monoclinic HfO2 (P21/c), interstitial Cu, net spin 1 μB at charge 0 and 0 μB at charge -1 / DD-r²SCAN (remark: one charge is never the lowest (negative U); the host also self-traps holes; such values missed their lab check) / vertical emission energy if radiative (hole capture at charge -1) 4.22 eV / vertical photoionization energy (hole release from charge 0) 6.24 eV